Computed values

* (CH3)3CNH adsorbed on Al-terminated Al3Ta(110) precovered with 17.2 Al per nm², 1.4 nm² cell: rev-vdW-DF2 (remark: this method missed its lab check on clean surfaces) formation energy (against CH4(g), NH3(g) and H2(g)) 1.19 eV, change in adsorption energy from the clean surface (positive if weaker) -0.07 eV
* NH2NH adsorbed on Rh(111) precovered with 3.0 PF3 per nm², 1.01 nm² cell: r2SCAN+rVV10//rev-vdW-DF2 (remark: the same calculation in rev-vdW-DF2 missed its lab check on clean surfaces; the slab's lower magnetic state isn't used) formation energy (against NH3(g) and H2(g)) 0.29 eV, change in adsorption energy from the clean surface (positive if weaker) -0.13 eV
* interstitial hydrogen close to the interface between HfO2 and GaAs(110), 0.0 Å into the GaAs from interface 2, the lower (110) face of GaAs against HfO2, bonded to 1 H at charge +1, bonded to 1 Hf at charge -1, Fermi level at the VBM of GaAs, against H2 molecules: HISS (remark: one site in one model; the defect moves or rebonds away from this site; not checked against measurements) formation energy (charge +1) -0.29 eV, formation energy (charge 0) 1.20 eV
* atomic H coadsorbed with 3.7 preadsorbed Si atoms per nm² on Ir(211), lateral cell area: 1.09 nm²: rev-vdW-DF2 (remark: this method missed its lab check on clean surfaces) formation energy (against H2(g)) -0.70 eV, change in adsorption energy from the clean surface (positive if weaker) 0.07 eV
* interstitial H near the interface of GeO2 on Ge(001), 7.7 Å into the Ge from interface 2, bonded to 2 Ge at charge +1, bonded to 1 Ge at charge -1, Fermi level at the VBM of Ge, against H2 molecules: HSE (remark: one site in one model; its depth differs with its charge; not checked against measurements) formation energy (charge -1) 1.93 eV
* Hf-site Ge near the a-HfO2/a-SiO2 interface, 0.1 Å into the amorphous HfO2 from interface 2, at a site bonded to 7 O, Fermi level at the VBM of amorphous HfO2, against Ge and hcp Hf: HSE (remark: one site in one model; includes a wider rearrangement of the stack; not converged with the cell's size; a hybrid's energy for a metal is a doubtful reference; not checked against measurements) formation energy (charge -2) 12.65 eV
* CH2C(CH)CH2 on the Al/Ru-terminated (110) surface of RuAl: rev-vdW-DF2 (remark: this method missed its lab check) formation energy (against CH4(g) and H2(g)) 3.38 eV
* near-interfacial O_i defect in an a-Al2O3/a-InGaZnO4 stack, 2.3 Å into the amorphous Al2O3 from interface 1, bonded to 1 Al + 1 In + 1 O at charge +1, bonded to 2 Al + 1 In at charge -2, Fermi level at the VBM of amorphous InGaZnO4, against O2 molecules: HSE (remark: one site in one model; includes a wider rearrangement of the stack; the defect moves or rebonds away from this site; not converged with the cell's size; its depth differs with its charge; not checked against measurements) formation energy (charge -2) 4.20 eV
* O vacancy near the interface of Al2O3 on SiO2 on Si(001), 2.6 Å into the amorphous SiO2 from interface 4, the lower (001) face of Si against SiO2, at a site bonded to 2 Si, Fermi level at the VBM of Si, against O2 molecules: r²SCAN (remark: one site in one model; not checked against measurements) formation energy (charge 0) 5.67 eV
* SiCHCH2 on the θ-CuAl2(101) surface terminated by Al and Cu: r2SCAN+rVV10//rev-vdW-DF2 (remark: the same calculation in rev-vdW-DF2 missed its lab check) formation energy (against CH4(g), SiH4(g) and H2(g)) 2.27 eV
* F interstitial in 2:1:3 (In:Ga:Zn) amorphous In-Ga-Zn oxide, site where it relaxes to a fluoride ion in charge state -1, F coordinated to two Zn atoms at 2.06 and 2.06 Å, E_F at the CBM, relative to ½F2: HISS (remark: a learned potential made the glass; not checked against measurements; one site in one model; includes a lasting rearrangement of the glass) formation energy (charge -1) -3.70 eV
* CH2CCHC(CH2)O on Al-terminated NiAl(100): r2SCAN+rVV10//rev-vdW-DF2 (remark: the same calculation in rev-vdW-DF2 missed its lab check) formation energy (against CH4(g), H2O(g) and H2(g)) 3.54 eV
* O vacancy near the interface of a SiO2 layer on the polar faces of Al0.25Ga0.75N, Al0.25Ga0.75N(000-1)/a-SiO2, N face, interface 2, 5.8 Å into a-SiO2, site coordinated by 2 Si, Fermi energy at the Al0.25Ga0.75N valence-band edge, vs. O2 molecules: r²SCAN (remark: one site in one model; a nearby site is lower; a lower state of another sort isn't counted; not checked against measurements) formation energy (charge +1) 4.72 eV
* Al-site In near the a-Al2O3/a-InGa3Zn2O8 interface, 1.3 Å into the amorphous Al2O3 from interface 2, at a site bonded to 4 O, Fermi level at the VBM of amorphous InGa3Zn2O8, against tetragonal In and fcc Al: HSE (remark: one site in one model; a hybrid's energy for a metal is a doubtful reference; not checked against measurements) formation energy (charge 0) 4.71 eV
* H interstitial in 1:1:1 (In:Ga:Mg) amorphous In-Ga-Mg oxide, averaged over sites, Fermi level at E_C, chemical potential from ½H2: HSE (remark: a learned potential made the glass; not checked against measurements) formation energy (charge +1) -0.26 eV, formation energy (charge -1, counting only the hydride at -1) 0.81 eV
* SiH3SiHSiH3 adsorbed on CsCl-type RuSi(110), Ru/Si termination, O precoverage 12.3 nm⁻², lateral cell area: 0.97 nm²: rev-vdW-DF2 (remark: this method missed its lab check on clean surfaces; the surface itself rearranges; the layer rearranges into a lower form than its reference; the search may have missed a lower arrangement of the layer; may include a further rebuilding of the surface) formation energy (against SiH4(g) and H2(g)) -0.77 eV
* an N vacancy near the interface of Si3N4 on the polar faces of GaN, 0.8 Å into the GaN from interface 2, the N face, (000-1), of GaN against Si3N4, at a site bonded to 3 Ga + 1 Si, Fermi level at the VBM of GaN, against N2 molecules: HSE (remark: one site in one model; not converged with the cell's size; not checked against measurements) formation energy (charge -1) 6.28 eV, formation energy (charge -2) 9.43 eV, formation energy (charge -3) 12.76 eV
* adsorbed SiH2CH3 on Si-terminated Mo3Si(110) carrying 17.7 pre-adsorbed F per nm², lateral cell area: 1.35 nm²: r2SCAN+rVV10//rev-vdW-DF2 (remark: the same calculation in rev-vdW-DF2 missed its lab check on clean surfaces; the surface itself rearranges; the layer rearranges into a higher form than its reference, and a lower one may exist; an adsorbed state may be short-lived) formation energy (against CH4(g), SiH4(g) and H2(g)) 1.56 eV, change in adsorption energy from the clean surface (positive if weaker) 2.76 eV
* NH2NH adsorbed on Ru(10-15) precovered with 5.9 C2H5 per nm², 1.35 nm² cell: r2SCAN+rVV10//rev-vdW-DF2 (remark: the same calculation in rev-vdW-DF2 missed its lab check on clean surfaces; the layer rearranges into a higher form than its reference, and a lower one may exist; the layer has a lower arrangement that the search missed; the search may have missed a lower arrangement of the layer) formation energy (against NH3(g) and H2(g)) 0.80 eV, change in adsorption energy from the clean surface (positive if weaker) 0.85 eV
* vacancy on a W site near the interface of amorphous HfO2 on monolayer WSe2, 3.2 Å into the monolayer WSe2 from interface 1, at a site bonded to 6 Se, Fermi level at the VBM of monolayer WSe2, against bcc W: HSE06+D3(BJ) (remark: one site in one model; the defect moves or rebonds away from this site; a hybrid's energy for a metal is a doubtful reference; not checked against measurements) formation energy (charge +2) 4.63 eV
* interstitial chlorine in amorphous gallium zinc oxide (Ga:Zn = 1:2), site where the -1 charge state is a chloride anion, Cl coordinated to three Zn atoms at 2.35, 2.42 and 2.55 Å, E_F at the conduction band edge, with respect to 1/2 Cl2: HSE (remark: a learned potential made the glass; not checked against measurements; one site in one model) formation energy (charge -1) -1.77 eV
* Ni(111) with adsorbed SiC(CH3)(NCH3)2: rev-vdW-DF2 (remark: this method missed its lab check; some starts fell apart, so it may be short-lived) formation energy (against CH4(g), NH3(g), SiH4(g) and H2(g)) 3.90 eV
* Hf-site Ga near the a-HfO2/a-InGaZnO4 interface, 2.0 Å into the amorphous HfO2 from interface 2, at a site bonded to 6 O, Fermi level at the VBM of amorphous InGaZnO4, against α-Ga and hcp Hf: r²SCAN (remark: one site in one model; not checked against measurements) formation energy (charge -1) 7.63 eV
* near-interfacial O_i defect in an a-Al2O3/a-InGaZn4O7 stack, located 5.7 Å from interface 1 within a-InGaZn4O7, at q = +1 bonded to 1 Ga + 2 Zn, at q = -2 bonded to 3 Ga, E_F at the amorphous InGaZn4O7 VBM, vs molecular O2: HISS (remark: one site in one model; the defect moves or rebonds away from this site; not checked against measurements) formation energy (charge +1) -0.75 eV, formation energy (charge 0) 0.82 eV